Simulation summary

With r²SCAN, we obtain for an O atom (bonded to 2 In and 1 Zn; 2.66 Å from the defect) at an O vacancy holding one H (charge -1; as H on metal; the missing O was bonded to 3 In; nearest metals In at 2.0 Å, In at 2.2 Å, In at 2.3 Å, Ga at 3.2 Å and Zn at 3.6 Å) in amorphous InGaZnO4 of low density (4.75 g/cm³) (remark: such values missed their lab check; a learned potential made the glass; it may ionize in a larger cell; metals trap two of the electrons, and in HSE06 such forms are almost never as stable as charge +1) an oxygen-17 quadrupolar coupling C_Q of 4.41 MHz and an EFG asymmetry parameter η of 0.21.